First-principles data

Formula & Space group & System & Functional & Remark & Result \\
\hline
B₃P₂As & P3m1 & neutral missing P atom (site 1 of 2), supercell size: 24 atoms & DFT (PBEsol) & doubtful: the cell, or its vacuum, may be too small for this result & average displacement of first-nearest-neighbor atoms away from the defect site 0.609 Å; maximum host-atom displacement 0.762 Å \\
Ti₄SbN₂S(112̄0) surface & P6̄m2 & film thickness 7.9 Å & HSE06 hybrid DFT & - & calculated band gap 0.0 eV \\
MgGa2GeO6 & C2/c & (010) surface, 10.4 Å film & DFT (PBEsol) & - & specific surface energy 1.1 J/m² \\
Cd₄HgS₄Se(112̄0) surface & R3m & film thickness 8.3 Å & N12 & doubtful: it includes the strain energy of another functional's geometry & specific surface energy 0.3 J/m² \\
Ca₃Ag₂Zn(110) surface & P4/mmm & film thickness 7.7 Å & HSE06 hybrid DFT & doubtful: it includes the strain energy of another functional's geometry & specific surface energy 0.6 J/m² \\
LaPdCd & P31m & Au-on-Pd substitution (next to 3 Cd and 6 La), substituted fraction x = 1/9 & r2SCAN+SOC & - & DOS near EF (about ±0.4 eV) 0.690 states/eV per atom \\
MgCd₂Sn₃O₆ & P1 & P-on-O substitution (next to 2 Cd and 2 Sn), substituted fraction x = 1/12 & r2SCAN+D3(BJ) & - & lattice constant a 5.658 Å; unit cell dimension b 5.280 Å; length of lattice vector c 7.680 Å; ⟨d⟩ from the doped site to its 4 NNs 2.629 Å; volumetric strain based on volume per atom 3.827 % \\
Zr2TiO6 & P42/mnm & (100) surface, 9.5 Å film & r2SCAN+D3(BJ)-ATM & - & electron affinity 4.5 eV \\
germanium ditelluride (GeTe₂) & I4̄2d & (110)-oriented surface, film thickness 8.2 Å & HSE06 hybrid DFT & - & valence band maximum below the vacuum level 4.6 eV \\
HfNb₂MoC₄(010) surface & C2/m & film thickness 7.9 Å & r2SCAN meta-GGA & - & DOS near EF (about ±0.2 eV) 0.487 states/eV per atom \\
Ru₃Ir₂Ni(112̄0) surface & P3m1 & film thickness 4.0 Å & r2SCAN+rVV10 & - & DOS near EF (about ±0.2 eV) 1.657 states/eV per atom \\
Co₈NiB₂Si₄ & I4̄2m & neutral missing Co atom, 30-atom host supercell, chemical potentials taken from the elemental phases & DFT-LDA & doubtful: it includes the strain energy of another functional's geometry & formation enthalpy 1.5 eV \\
MgY₂F₈(001) surface & C2/m & film thickness 8.6 Å & DFT-LDA & doubtful: it includes the strain energy of another functional's geometry & specific surface energy 0.8 J/m² \\
CaEuFe4Si4 & Cmmm & - & r2SCAN meta-GGA & doubtful: it relaxed to a cell whose proportions differ from the given one's by over 8% & ΔE_mix vs. I4/mmm CaFe₂Si₂ and I4/mmm EuFe₂Si₂ -1.829 meV atom⁻¹; Poisson's ratio (Voigt–Reuss–Hill average) 0.264; polycrystalline P-wave velocity 5.637 km/s; transverse sound velocity vt of the polycrystalline aggregate 3.191 km/s; θD from elastic constants 420.4 K \\
SnGeTe₂(100) surface & Fdd2 & film thickness 6.5 Å & r2SCAN meta-GGA & doubtful & work function Φ 4.7 eV \\
Zr₂Sn(100) surface & P4/nmm & film thickness 6.1 Å & DFT (PBEsol) & - & DOS near EF (about ±0.2 eV) 1.438 states/eV per atom \\